[LAK] N vacancy in a stack of monoclinic HfO2(010) between TiN(001) electrodes with 3.7 more O per nm², 4.2 Å deep in the electrode from interface 1, site with 6 Ti nearest neighbours, areal density 9.4×10¹³ cm⁻² (remark: one site in one model; includes a wider rearrangement of the stack; only its sign was checked against measurements): shift of the electron barrier (positive if the effective work function rises) = 0.11 eV